| compound | system | method | closest tin–sulfur distance, charge state 0 [angstrom] | Sn off-site displacement, q = 0 [angstrom] | closest tin–sulfur distance, charge state -1 [angstrom] | Sn off-site displacement, q = -1 [angstrom] | closest tin–sulfur distance, charge state -2 [angstrom] | Sn off-site displacement, q = -2 [angstrom] |
|---|---|---|---|---|---|---|---|---|
| rhombohedral molybdenum disulfide | substitutional tin on the molybdenum site (Sn_Mo) | hybrid DFT (HSE06) | 2.50 | 0.00 | 2.49 | 0.01 | 2.50 | 0.02 |